Calculated properties

## rock-salt SnAs (space group Fm-3m), at 4 GPa
PET-OMAD-S (machine-learned potential) results
modulus of rigidity (Hill average): 32.34 GPa
Young's modulus (Voigt–Reuss–Hill average): 86.32 GPa
stiffness matrix element C11: 172.6 GPa
stiffness matrix element C12: 44.24 GPa
stiffness matrix element C44: 19.65 GPa
VRH Poisson's ratio: 0.335